Simulation summary

[DFT-HSE06] monoclinic GeSi6C6Sn (Cm, monoclinic), V_C× (site 4 of 6), 28-atom cell, from the pure elements (remark: doubtful: it includes the strain energy of another functional's geometry): E_form = 4.2 eV
[DFT-r2SCAN] tetragonal Mo2W5Ta (I4/mmm, tetragonal), W_Mo×, 32-atom cell, from the pure elements: E_form = 0.0 eV
[WC] CsCl-type CaPd (Pm-3m), neutral N interstitial, 32-atom cell, Ca-rich (remark: doubtful: it includes the strain energy of another functional's geometry): E_form = -0.8 eV
[DFT-PBEsol] orthorhombic Ga5InAs3Sb3 (Pmm2, orthorhombic), As_Sb× (site 1 of 3), 24-atom cell, from the pure elements: E_form = -0.4 eV
[DFT-PBEsol] orthorhombic Al2Ga2InN5 (Imm2, orthorhombic), Ga_Al×, 30-atom cell, from the pure elements: E_form = 1.8 eV
[DFT-PBEsol] trigonal Al4CuCo (P3m1, trigonal), V_Al× (next to 12 Al), 24-atom cell, from the pure elements: E_form = 0.8 eV
[DFT-HSE06] orthorhombic AlInPAs (Pmm2, orthorhombic), As_In× (next to 2 As and 2 P), 32-atom cell, from the pure elements (remark: doubtful: it includes the strain energy of another functional's geometry): E_form = 2.2 eV
[DFT (LDA)] trigonal CrIrTlO6 (P312, trigonal), F_i×, 27-atom cell, from the pure elements (remark: doubtful: it includes the strain energy of another functional's geometry): E_form = -0.1 eV
[r²SCAN+rVV10] tetragonal In8NiMg2 (P4/mmm, tetragonal), B_i×, 33-atom cell, from the pure elements (remark: doubtful: it includes the strain energy of another functional's geometry): E_form = 1.8 eV
[TM] monoclinic Al5Ag7Y (C2, monoclinic), Al_Ag× (next to 5 Ag, 5 Al and 2 Y), 26-atom cell, from the pure elements (remark: doubtful: it includes the strain energy of another functional's geometry): E_form = 0.2 eV
[WC] orthorhombic KRb4I5 (Immm, orthorhombic), H_i×, 30-atom cell, from the pure elements (remark: doubtful: it includes the strain energy of another functional's geometry): E_form = 1.9 eV
[r²SCAN+D3(BJ)] monoclinic PtHfSr2O6 (C2/m, monoclinic), V_O× (4-fold site), 30-atom cell, from the pure elements: E_form = 3.6 eV